DFT results

PBEsol+DMFT predicts that a neutral Cr vacancy in AuInCr4S8 (space group F-43m) (28-atom cell) has a largest lasting moment of a d shell in the paramagnet of 3.114 μB and a largest instantaneous moment of a d shell of 3.328 μB.

DFT-LDA gives a sodium substitutional on tantalum (Na_Ta) in M'-YTaO4 (space group P2/c) (25% Na) a net spin moment of the cell of 3.997 μB and a largest spin moment on one atom of 0.441 μB.

r2SCAN meta-GGA predicts that CuAlSeTe (space group Cc) has a lattice constant a of 8.227 Å, a lattice constant b of 8.224 Å and a lattice constant c of 7.035 Å.

DFT-LDA predicts that Sc4Rh2CoNi (space group C2/m) has a density of states within about 0.4 eV of the Fermi level of 0.600 states/eV per atom.

vdW-DF3-opt2 gives a sodium substitutional on indium (Na_In) in fluorite-type PtIn2 (1 in 16) (remark: doubtful: it includes the strain energy of another functional's geometry) a substitution energy of 0.3 eV.

r2SCAN+D3(BJ)-ATM gives a tungsten substitutional on magnesium (W_Mg) in lithium niobate-type MgTiO3 (1 in 8) (remark: doubtful: the result may have an error that comes from the set-up or the analysis) a largest spin moment on one atom of 0.996 μB.

N12 gives a bromine substitutional on selenium (Br_Se) in a sheet of ScSbSeTe2 (1 in 4) a computed widest gap near the Fermi level of 0.814 eV and a computed gap between filled and empty levels of 0.000 eV.

r2SCAN meta-GGA predicts that a Sr3Si2As4(001) slab (space group C2/c) (9.3 Å film) has a computed band gap of 1.3 eV.